Simulation summary

At the r2SCAN level, a neutral O vacancy defect (v$_{O}$) in Cu$_{3}$Ta$_{4}$O$_{12}$ (R3c) (O-rich conditions) shows an E$_{f}$ of 2.87 eV.
According to PBEsol, the (112) surface of Cu2NiAl (I4/mmm) (no spin) has a workfunction of 4.91 eV.